{"compound": "W3Mo2(110)", "space_group": "C2/m", "system": "12.6 Å film", "method": "PBEsol", "workfunction [eV]": 4.32}
{"compound": "greenockite (cadmium sulfide)", "system": "(10-10) surface, 7.3 Å film", "method": "vdW-DF2", "IP [eV]": 6.20, "experimental value": "CdS (P63mc): ionisation energy = 7.21 eV"}
{"compound": "Mg2SnO2Se2", "space_group": "Cm", "method": "PBEsol", "remark": "doubtful: the gap is so narrow that the bands may be inverted", "directional harmonic mean hole mass ⟨1/m_h*⟩⁻¹ [m_0]": 0.534}
{"compound": "AuAlTe2(11-20)", "space_group": "R3m", "system": "8.9 Å film", "method": "vdW-DF-cx", "IP [eV]": 5.16}
{"compound": "zinc-blende magnesium telluride(110)", "system": "9.2 Å film", "method": "PBEsol+SOC", "IP [eV]": 5.69}
{"compound": "YAgSi(10-10)", "space_group": "P-62m", "system": "12.0 Å film", "method": "MACE-MPA-0 (machine-learned potential)", "specific surface energy [J/m²]": 1.46}
{"compound": "ZrSn2S6", "space_group": "C2/m", "method": "r2SCAN+D3(BJ)", "V/N [A^3/atom]": 23.0}
{"compound": "ZrSnSi2O8", "space_group": "P1", "method": "PBE", "effective mass of electrons [m_0]": 1.04}
{"compound": "tetragonal barium tetrafluorostannate", "system": "two-dimensional (2D) nanosheet, 2 layers", "method": "SCAN", "IP [eV]": 5.93}
{"compound": "LaPd2Sb2", "space_group": "P4/nmm", "system": "(100) surface, 4.6 Å film", "method": "r2SCAN+rVV10", "electronic DOS in a window of about ±0.2 eV centered on the Fermi energy [states/eV per atom]": 0.517}
{"compound": "Zr2AlN", "space_group": "P63/mmc", "method": "PBEsol", "cell length a [Å]": 3.223, "lattice constant c [Å]": 14.31}
{"compound": "CdZnSe2", "space_group": "R3m", "system": "Ga atom occupying a Cd lattice site, 1 in 7", "method": "PBEsol", "remark": "doubtful: it includes the strain energy of another functional's geometry", "ΔE_sub [eV]": 0.78}